DFT results

| Compound | Case | Method | Remark | QTAIM charge of the reacting S atom at the transition state [e] | QTAIM charge of the reacting Mo atom at the transition state [e] | QTAIM charge of the reacting C atom at the transition state [e] |
|---|---|---|---|---|---|---|
| amorphous Al₂O₃ with 7.2 OH per 100 Å² of surface | reaction [C6H5S]* + Mo(CO)6 → [C6H5S]Mo(CO)5* + CO at a full inhibitor layer of benzenethiol (bound by PhSH + OH* → C6H5S* + H2O; 2.7 per nm²), less one molecule per cell,, 1.11 nm² cell | r2SCAN+rVV10 | one patch of a glass that a learned potential made; the slab has a lower form | -0.58 | 1.46 | 1.14 |